A Zn atom (bonded to 5 O; 2.72 Å from the defect) at interstitial H (charge +1; as a hydroxyl; nearest metals Ga at 2.4 Å, Ga at 2.5 Å, Zn at 2.7 Å, Ga at 3.0 Å and Ga at 3.1 Å) in amorphous InGaZnO4 was studied in HSE06 on r2SCAN geometries (remark: such values missed their lab check; a learned potential made the glass), where its C_Q(⁶⁷Zn) equals 11.4 MHz.